DFT results

a mean-field microkinetic model on rev-vdW-DF2 (worse than guessing on published processes) run on thermal ALD of molybdenum films on Mo(110) by sequential exposures to Mo(N(CH₃)₂)4 and (CH₃)₂NNH₂, doses: 10 Pa for 2 s then 100 Pa for 10 s, with 5 s purges (remark: this model missed its lab check; the model has no sink for the precursor's carbon, so any that stays limits growth; saturation is unsure, as dense layers rebuild the surface; no growth of Mo, with solid C favoured; that may be false, as this functional puts deposition too far uphill) finished: net Mo loading per cycle at T = 200 °C = 0.00 atoms/nm², net Mo loading per cycle at T = 300 °C = 0.00 atoms/nm², net Mo loading per cycle at T = 400 °C = 0.00 atoms/nm²
B2GP-PLYP-D3(BJ)//ωB97X-D3(BJ) run on gaseous RhCp(CO)(OH2), name: aqua(carbonyl)(cyclopentadienyl)rhodium (remark: not checked against measurements; lacks the spin-orbit correction) finished: VDE (fragmented anion, loosely held together) = 2.49 eV
HISS run on near-interface Si dangling bond with two C and one N back-bonds at nitrided SiO₂ on 4H-SiC(112̄0), 0.6 Å into the 4H-SiC from interface 2, total charge +1, reaction: Si-H → bare Si + H in a nearby bond (remark: one path at one site in one model; the bonds that change differ from those named; an end point may not be fully relaxed; the same calculation in HSE06 missed its lab check) finished: energy of the transition state relative to the neutral passivated site alone and a hole at the valence edge of 4H-SiC = 1.93 eV, energy of the final state relative to the neutral passivated site alone and a hole at the valence edge of 4H-SiC = 1.60 eV
DFT-r2SCAN run on Al2Sc in Fd-3m, Sc on Al's site paired with one Al vacancy (remark: not checked against measurements) finished: binding energy E_b for Al vacancy and Sc on Al's site (> 0 is attractive) = 0.47 eV
ωB97M-V//PBE0-D3(BJ) run on gas-phase reaction MoBr4 + NH3 → MoBr3(NH2) + HBr (remark: not checked against measurements; the barrier from the reactants' complex may be much higher) finished: apparent enthalpy barrier of the single step at 298 K, relative to infinitely separated reactants = 62.0 kJ mol⁻¹, Gibbs free energy of activation at 298 K and 1 bar (one step, relative to separated reactants) = 101 kJ mol⁻¹, Gibbs free energy of activation at 500 K and 1 bar (one step, relative to separated reactants) = 128 kJ mol⁻¹, Gibbs free energy of activation at 700 K and 1 bar (one step, relative to separated reactants) = 153 kJ mol⁻¹
transition-state theory on ωB97M-V//PBE0-D3(BJ) run on gas-phase reaction InH2(OEt) → InH3 + MeCHO (remark: not checked against measurements) finished: log10 of the HPL rate constant k∞ in s⁻¹ at 200 °C = 1.0, log10 of the HPL rate constant k∞ in s⁻¹ at 300 °C = 3.1, log10 of the HPL rate constant k∞ in s⁻¹ at 400 °C = 4.6
DFT-HSE06 run on amorphous HfO₂ on an amorphous SiO₂ substrate (structural model 2), Hf atom (bonded to 7 O at 1.99 to 2.45 Å; 0.6 Å into the amorphous HfO2 from the interface) in a stack (remark: one small model of the interface) finished: net charge on Hf from ground-state IAO population analysis = 1.60 e
DFT-PBEsol run on amorphous SiO₂ with 4.1 OH/nm², band of the bend of SiH bonded to two Cl and O (the lower in wavenumber of 2 such; one mode per cell) at the reacting site before the step O-SiHCl2* + H2O → O-SiHCl(OH)* + HCl (earlier: SiHCl3 binds at O-H and loses Cl as HCl), cell area 1.5 nm² (remark: such values missed their lab check in r2SCAN+rVV10; one small patch, and a learned potential made the glass) finished: harmonic frequency = 762 1/cm
optB88-vdW//r2SCAN+rVV10 run on bare platinum(111), reaction RuCpEt(CO)2 → Ru(C5H5)(CO)2* + Et* (RuCpEt(CO)2 = dicarbonyl(cyclopentadienyl)(ethyl)ruthenium), 1.07 nm² supercell (remark: not checked against measurements; its electronic state is in doubt) finished: energy change of reaction from isolated reactants to adsorbed products = -3.13 eV
ωB97M-V/SMD//B3LYP-D4 with no outer waters run on neutral complex [Y(HO₂)₃(H₂O)₃] in water, roughly capped square antiprismatic, singlet, ligand bound by 3 O and 3 OH, protonated at coordinated O ×3; ligand, in any protonation state: peroxide finished: lowest Wiberg bond order from Y to the ligand's O = 0.44, highest Wiberg bond order from Y to the ligand's O = 0.46, lowest Wiberg bond order from Y to the ligand's OH = 0.22, highest Wiberg bond order from Y to the ligand's OH = 0.24, smallest Y–O(water) Wiberg bond index (WBI) = 0.27, largest Y–O(water) Wiberg bond index = 0.29
transition-state theory on optB88-vdW//r2SCAN+rVV10 run on hydroxylated m-ZrO₂(1̄11) slab carrying 4.5 bridging OH per nm², bis(ethylcyclopentadienyl)ruthenium adsorbed on a full inhibitor layer of ethanol (bound by EtOH + OH* → C2H5O* + H2O; 4.5 per nm²), 1.33 nm² supercell (remark: not checked against measurements; with estimated vibrations) finished: k_B T² d ln k_des/dT for molecular desorption at 250 °C = 0.77 eV, log10 of the molecular desorption rate constant in s⁻¹ at 150 °C = 9.0, log10 of the molecular desorption rate constant in s⁻¹ at 250 °C = 10.8, log10 of the molecular desorption rate constant in s⁻¹ at 350 °C = 12.0
ωB97M-V//ωB97X-D3(BJ) run on the gas-phase dissociative ionization e⁻ + BH(NEt2) → BH⁺ + NEt2 + 2 e⁻ (remark: not checked against measurements) finished: 0 K thermochemical threshold energy = 14.26 eV
PBE0-D3(BJ)//ωB97X-D3(BJ) run on gas-phase dissociative electron attachment e⁻ + SbHMe → SbH⁻ + CH3 (remark: not checked against measurements) finished: 0 K thermochemical threshold energy = 0.97 eV
r2SCAN+rVV10 run on Hf/o-HfO₂/Hf stack in short circuit ((001)-oriented Pca2_1 film, (0001)-oriented metal), film thickness: 8 cation planes, electrodes: hcp Hf strained to the film, interfaces: abrupt, single domain, P reference: cubic fluorite (remark: not checked against measurements; the electrode is strained by up to 5.6%) finished: out-of-plane polarization P_z of the film's central structure, evaluated at zero field with cubic fluorite as the reference = 59.5 μC/cm2, electric displacement D at the film center = 60.6 μC/cm2, through-thickness strain in the middle of the film relative to bulk strained to the same in-plane lattice = -0.2 %
DD-RSH-CAM run on cubic Y₂O₃, Mn incorporated on the Y sublattice, site 8a, first coordination shell 6 × O, average site–O distance 2.28 Å (remark: this charge state isn't settled) finished: shortest Mn–O separation, defect charge +4 = 1.80 Å, off-center displacement of Mn (charge state +4) = 0.41 Å, shortest Mn–O separation, defect charge +1 = 1.99 Å, off-center displacement of Mn (charge state +1) = 0.00 Å, shortest Mn–O separation, defect charge 0 = 2.01 Å, off-center displacement of Mn (charge state 0) = 0.00 Å
optB88-vdW//r2SCAN+rVV10 run on amorphous WO₃ slab with a surface OH density of 4.1 per nm², modeling the native oxide on tungsten, reaction O-H* + MoO2Cl2 → O-MoO2Cl* + HCl at a full inhibitor layer of bis(dimethylamino)dimethylsilane (bound by SiMe2(NMe2)2 + 2 H* → SiC4H13N* + C2H7N; 2.0 per nm²), less one molecule per cell,, 1.46 nm² supercell (remark: not checked against measurements; one patch of a glass that a learned potential made) finished: energy change of reaction from isolated reactants to adsorbed products = -1.18 eV, energy of the separated products relative to the separated reactants = -0.58 eV